Computed values

1. Cu2O (space group Pn-3m), +1.2% biaxial strain in the (001) plane: r2SCAN meta-GGA CBM effective mass 0.92 m_0 [lab value: unstrained Cu2O (cuprite, Pn-3m): electron mass = 0.99 m_e (polaron mass, uncorrected)]
2. Ga₂NP (space group P3m1, trigonal): GGA-PBEsol enthalpy of formation -0.23 eV per atom